When AsBa2 [R-3m] is calculated with r2SCAN+rVV10, the E_f is -1.1 eV per atom.
When BaO12W4 [P6/mmm] is calculated with r2SCAN meta-GGA, the E_f is -2.5 eV per atom.
When scheelite-type europium(II) molybdate is calculated with r2SCAN meta-GGA, the E_f is -2.8 eV per atom.
When D023-Ga3Zr is calculated with r2SCAN meta-GGA, the E_f is -0.5 eV per atom.